When SrPtSb (P63/mmc) is calculated with DFT-HSE06 (remark: doubtful: it includes the strain energy of another functional's geometry), the ΔH_f is -1.07 eV/atom.